Simulation summary

Task: estimate the DFT-PBEsol result for the band of the antisymmetric Si-C stretch of C bonded to four Si (the higher in wavenumber of 2 such; one mode per cell) at the reacting site after the step Si2H6(g) → Si2H5* + H* (at the two atoms of one dimer (bare Si and bare C)) on bare Si(001)-2×1 (cell area 2.4 nm²) (remark: not checked against measurements; the product may have lower forms; less sure, as it couples to atoms that were held).
Answer: IR intensity per cell with the field normal to the surface 0.0 km/mol

Task: estimate the rev-vdW-DF2 result for the band of the Si-O stretch of O bonded to Mo and Si (mixed with the Mo-O stretch of O bonded to Mo and Si; one mode per cell) at the reacting site after the step O-MoCl4* + H2S → O-MoCl3(SH)* + HCl (earlier: MoCl5 binds at O-H and loses Cl as HCl) on α-cristobalite SiO2(101) with 4.9 single silanols per nm² (1.6 nm² cell) (remark: not checked against measurements; the product may have lower forms).
Answer: IR intensity per cell with the field normal to the surface 440 km/mol